{"formula": "Al3Cu2Hf3", "sg": "Cmcm, #63", "xc": "r2SCAN", "EFG Vzz (Cu) [×10²¹ V/m²]": 2.80, "EFG asymmetry (Cu)": 0.01, "magnitude of the Cu quadrupole coupling constant [MHz]": 14.9, "position of the highest-frequency peak in the copper NQR spectrum [MHz]": 7.45}
{"formula": "Pt3Y5", "sg": "P63/mcm, #193", "xc": "r2SCAN", "⟨V_Bader⟩(Y) [Å³]": 17.3, "⟨V_Bader⟩(Pt) [Å³]": 33.9}
{"formula": "Fe2SnCl6", "sg": "C2/m", "xc": "r2SCAN+U", "mean atomic volume [Å3/atom]": 24}
{"formula": "Mn3SnC", "sg": "Pm-3m", "xc": "r2SCAN", "D(EF) [per eV per atom]": 0.77}